We ran a mean-field microkinetic model on optB88-vdW//rev-vdW-DF2 (worse than guessing on published processes) on thermal ALD of MoSi2 on Si-terminated hexagonal MoSi2(10-11) from Mo(C6H6)2, then SiCl4, then H2 (doses: 10 Pa for 2 s then 100 Pa for 10 s then 100 Pa for 10 s, with 5 s purges) (remark: this model missed its lab check; the model has no sink for the precursor's carbon, so any that stays limits growth; no growth of MoSi2; that may be false, as this functional puts deposition too far uphill; the lack of growth may be false, as a ligand can't leave in the model) and found that its net growth per cycle (GPC) of Mo at 100 °C is 0.00 atoms/nm², its net growth per cycle (GPC) of Si at 100 °C is 0.00 atoms/nm², its net growth per cycle (GPC) of Mo at 200 °C is 0.00 atoms/nm² and its net growth per cycle (GPC) of Si at 200 °C is 0.00 atoms/nm². We ran a mean-field microkinetic model on optB88-vdW//rev-vdW-DF2 (worse than guessing on published processes) on the thermal ALD cycle MoBr4 → purge → SiH3CH3 → purge for Mo5Si3 on the Si-terminated (110) surface of Mo5Si3 (doses: 10 Pa for 2 s then 100 Pa for 10 s, with 5 s purges) (remark: this model missed its lab check; growth from the precursor alone may be false; some by-products' volatility is assumed; saturation is unsure, as dense layers rebuild the surface; no growth of Mo5Si3, with solid C favoured; that may be false, as this functional puts deposition too far uphill) and found that its net growth per cycle (GPC) of Mo at 100 °C is 0.00 atoms/nm², its net growth per cycle (GPC) of Si at 100 °C is 0.00 atoms/nm², its net growth per cycle (GPC) of Mo at 200 °C is 0.00 atoms/nm², its net growth per cycle (GPC) of Si at 200 °C is 0.0074 atoms/nm², its net growth per cycle (GPC) of Mo at 300 °C is 0.00 atoms/nm² and its net growth per cycle (GPC) of Si at 300 °C is 0.00 atoms/nm². We ran a mean-field microkinetic model on r²SCAN+rVV10//rev-vdW-DF2 (worse than guessing on published processes) on plasma-free (thermal) ALD of Mo on Mo(111) (dosing order: CpMo(NO)(CO)2, O2, H2) (doses: 10 Pa for 2 s then 100 Pa for 10 s then 100 Pa for 10 s, with 5 s purges) (remark: this model missed its lab check; the precursor already loosens a ligand as it lands; the model has no sink for the precursor's carbon, so any that stays limits growth; saturation is unsure, as dense layers rebuild the surface; no growth of Mo, with solid MoO2 favoured; that may be false, as this functional puts deposition too far uphill) and found that its net growth per cycle (GPC) of Mo at 100 °C is 0.00 atoms/nm² and its net growth per cycle (GPC) of Mo at 200 °C is 0.00 atoms/nm². We ran a mean-field microkinetic model on rev-vdW-DF2 (worse than guessing on published processes) on thermal ALD of Mo2N on Mo/N-terminated β-Mo2N(001) from Mo(CO)6, then H2, then NH3 (doses: 10 Pa for 2 s then 100 Pa for 10 s then 100 Pa for 10 s, with 5 s purges) (remark: this model missed its lab check; the model lacks some of a nitride's states, so a lack of growth may be false; growth from the precursor alone may be false; the model has no sink for the precursor's carbon, so any that stays limits growth; saturation is unsure, as dense layers rebuild the surface; no growth of Mo2N; that may be false, as this functional puts deposition too far uphill) and found that its net growth per cycle (GPC) of Mo at 100 °C is 0.00 atoms/nm² and its net growth per cycle (GPC) of N at 100 °C is 0.00 atoms/nm².